DFT results

* zinc indium sulfide (ZnIn3S4) (R-3m): r²SCAN mean atomic volume 26.7 Å³ per atom